4Ha-NbSe₂, point defect N_{Se} (site 3 of 4), 1 in 24 by r²SCAN+D3(BJ) => energy of substitution 0.99 eV
cubic CuBC₄N₄ [P4̄3m] by PBEsol+D3(BJ) => calculated maximum bandgap in the neighbourhood of the Fermi energy 3.328 eV, calculated energy of the lowest unoccupied state relative to the highest occupied state 3.328 eV
MgPt4Pd4 [I4/mmm], (110) surface, 11.8 Å film by MVS => E_vac − E_F 5.20 eV
orthorhombic CsAsS₃ [Immm] by hybrid DFT (HSE06) => mean atomic volume 34.3 Å3/atom
monoclinic Ru₃TiO₈ [P2/m], point defect V_{Ru}× (site 1 of 2), 48-atom cell by r²SCAN+D3(BJ)-ATM => near-Fermi-level density of states (DOS, window half-width ≈ 0.4 eV) 0.510 states/eV per atom
tetragonal Zn₂BeMgO₄(100) [I4̄2m], 4.4 Å film by DFT-PBEsol => γ_surf 2.69 J/m²
monoclinic Rb₂HOCl [P2₁/m] by TASK => average electron effective mass 0.49 mₑ
cubic La₆CSb₂(111) [Fm3̄m], 5.8 Å film by DFT-PBEsol => calculated band gap 0.00 eV
Cd4Zn4S3Se5 [P3m1], Mg substituting for Zn (site 2 of 4), 1 in 12 by DFT (r2SCAN) => a 4.096 angstrom, unit-cell parameter c 27.10 angstrom, ⟨d_NN⟩ (dopant site, 4-fold coordination) 2.572 angstrom, ΔV_atom/V_atom 0.648 %
layered RhLiO₂(112̄0), 4.6 Å film by vdW-DF2 => electron affinity 4.62 eV
monoclinic Zn₂Cd₂Se₃Te [C2], point defect Ga_{Zn}, 25% Ga by DFT (LDA) => calculated energy of the lowest unoccupied state relative to the highest occupied state 0.000 eV
NaCdVO4 [Cmcm], P substituting for O (2-fold site), 1 in 16 by DFT (r2SCAN) => energy of substitution 5.31 eV
CdI2-type ZrTe₂ by r²SCAN+SOC (remark: doubtful) => near-Fermi-level density of states (DOS, window half-width ≈ 0.4 eV) 0.252 states/eV per atom
orthorhombic ZnMg₃O₄(100) [Imm2], 8.7 Å film by vdW-DF-C09 => electron affinity 2.63 eV
trigonal Fe₃LaBa₂O₉ [P3̄m1], point defect V_{Fe}× (site 1 of 2), 45-atom cell by DFT-PBEsol => near-Fermi-level density of states (DOS, window half-width ≈ 0.4 eV) 0.266 states/eV per atom, spin polarization P close to the Fermi level -42.04 %, M_tot per cell 26.28 Bohr magnetons, largest atomic spin magnetic moment 3.021 Bohr magnetons
tetragonal Ga₂GeS(110) [I4̄2d], 4.0 Å film by DFT-PBEsol => γ_surf 0.50 J/m²